Calculated properties

Ca-doped, O-deficient tetragonal Hf0.75Zr0.25O2 (P42/nmc) with Ca on 6.25% of cation sites and compensating vacancies on 3.12% of O sites, zero stress, one Hf23Zr7Ca2O62 special quasirandom structure (SQS) by DFT-LDA (remark: not checked against measurements; the tetragonal cell is distorted, and is tetragonal only on average) -> mean optical permittivity 5.13
tetragonal ZrO2:Sn (P42/nmc, Sn at 6.25% of cations), epitaxial constraint: polar phase (001), biaxial strain -2%, orientation of lowest energy for this phase, 1 SQS, Zr30Sn2O64 by DFT (r2SCAN) (remark: not checked against measurements) -> mean optical permittivity 4.99
Ho-doped monoclinic Hf0.5Zr0.5O2 (P21/c) with Ho on 12.5% of cation sites and charge-compensating vacancies on 3.12% of O sites, zero stress, one Hf14Zr14Ho4O62 special quasirandom structure (SQS) by DFT-LDA (remark: not checked against measurements) -> mean optical permittivity 4.99
Y-doped, O-deficient tetragonal Hf0.25Zr0.75O2 (P42/nmc) with Y on 6.25% of cation sites and compensating vacancies on 1.56% of O sites, zero stress, one Zr23Hf7Y2O63 special quasirandom structure (SQS) by DFT-LDA (remark: not checked against measurements) -> mean optical permittivity 5.43
monoclinic (P21/c) HfO2 with Ag on 6.25% of the cation sites and compensating vacancies on 4.69% of the O sites, stress-free, one quasi-random Hf30Ag2O61 cell by hybrid DFT (HSE06) (remark: not checked against measurements) -> mean optical permittivity 4.23
Nd-doped, O-deficient tetragonal ZrO2 (P42/nmc) with Nd on 6.25% of cation sites and compensating vacancies on 1.56% of O sites, epitaxial constraint: polar phase (111), biaxial strain +2%, orientation of lowest energy for this phase, 1 SQS, Zr30Nd2O63 by DFT (PBEsol) (remark: not checked against measurements; the tetragonal cell is distorted, and is tetragonal only on average) -> mean optical permittivity 5.42
polar orthorhombic ZrO2 (space group Pca2_1) with 6.25% of the cations replaced by Ca and 12.5% by Nb, zero stress, one Zr26Nb4Ca2O64 special quasirandom structure (SQS) by hybrid DFT (HSE06) (remark: not checked against measurements) -> mean optical permittivity 4.74
polar orthorhombic (Pca21) ZrO2 with Ba on 6.25% of the cation sites and Ta on 12.5% of the cation sites, stress-free, one quasi-random Zr26Ta4Ba2O64 cell by hybrid DFT (HSE06) (remark: not checked against measurements) -> mean optical permittivity 4.72
tetragonal (P42/nmc) Hf0.75Zr0.25O2 with Ba on 6.25% of the cation sites and compensating vacancies on 3.12% of the O sites, stress-free, one quasi-random Hf23Zr7Ba2O62 cell by DFT (PBEsol) (remark: not checked against measurements; the tetragonal cell is distorted, and is tetragonal only on average) -> mean optical permittivity 5.15
HfO2 with the monoclinic P21/c structure, C incorporated on 3.12% of anion sites, O-site vacancies (3.12%) providing charge compensation, Hf32C2O60 cell at its equilibrium lattice parameters by r2SCAN+rVV10 (remark: not checked against measurements) -> mean optical permittivity 4.76
Tm-doped, O-deficient tetragonal ZrO2 (P42/nmc) with Tm on 6.25% of cation sites and compensating vacancies on 1.56% of O sites, zero stress, one Zr30Tm2O63 special quasirandom structure (SQS) by DFT (r2SCAN) (remark: not checked against measurements) -> mean optical permittivity 5.01
t-phase HfO2 (space group P42/nmc) with 6.25 cation% Y and 3.12 cation% Mo, zero stress, one Hf29Y2MoO64 special quasirandom structure (SQS) by DFT (r2SCAN) (remark: not checked against measurements; the tetragonal cell is distorted, and is tetragonal only on average; the cell is held, and may deform if free) -> mean optical permittivity 4.75
tetragonal (P42/nmc) Hf0.5Zr0.5O2 with Al on 9.38% of the cation sites and V on 9.38% of the cation sites, stress-free, one quasi-random Hf13Zr13Al3V3O64 cell by DFT-LDA (remark: not checked against measurements; the tetragonal cell is distorted, and is tetragonal only on average) -> mean optical permittivity 5.46
aluminum and tungsten co-doped HfO2, monoclinic P21/c polymorph, 12.5% and 6.25% of cation sites respectively, zero stress, one Hf26Al4W2O64 special quasirandom structure (SQS) by r2SCAN+rVV10 (remark: not checked against measurements) -> mean optical permittivity 4.56